First-principles data

When triclinic Nb$_2$Cu$_3$O$_8$ (space group P-1) is calculated with r2SCAN meta-GGA, the elastic tensor component C$_{24}$ is 27.7 GPa, the elastic tensor component C$_{25}$ is 10.7 GPa, the elastic tensor component C$_{26}$ is 0.2 GPa, the elastic tensor component C$_{34}$ is 30.1 GPa, the elastic tensor component C$_{35}$ is 35.6 GPa and the elastic tensor component C$_{36}$ is -1.2 GPa.
When Nb2Co2AlSb (space group I-42d) is calculated with r2SCAN meta-GGA, the energy separation ΔE to the next valence band is 0.00 eV.
We ran r²SCAN+rVV10 on monoclinic PaIn$_2$Br$_6$ (space group P2$_1$/c) and found that its mean atoms-in-molecules (AIM) basin volume for In is 30.7 Å³, its mean atoms-in-molecules (AIM) basin volume for Pa is 20.4 Å³ and its mean atoms-in-molecules (AIM) basin volume for Br is 38.2 Å³.
When Li2PbGeSe2S2 (space group C2) is calculated with r2SCAN meta-GGA, the m$_e$* is 0.48 m_e.
We ran r2SCAN meta-GGA on hexagonal Zr$_2$Hf (space group P-62m) and found that its mean net atomic charge of Hf from Bader analysis is -0.43 e and its mean net atomic charge of Zr from Bader analysis is 0.24 e.
When monoclinic SnWP$_2$O$_8$ (space group C2/m) is calculated with r²SCAN+U shifted to the HSE06 gap, the calculated onset energy in excess of the band gap E$_g$ is 1.43 eV, the direct absorption onset at α = 10 μm⁻¹ is 3.82 eV, the absorption coefficient at 589 nm from direct transitions is 0.12 per μm and the limiting efficiency of a 0.5-micrometre-thick solar cell based on the direct absorption spectrum is 3.7 %.
When V2MoFe (space group Fm-3m) is calculated with r2SCAN meta-GGA, the compression modulus is 165 GPa.
When Sb-121 Mossbauer data on orthorhombic Mg$_5$Sb$_4$ (space group Cmce) is calculated with r2SCAN meta-GGA, the site-averaged isomer shift δ$_{IS}$ (rel. to InSb) is 0.19 mm/s.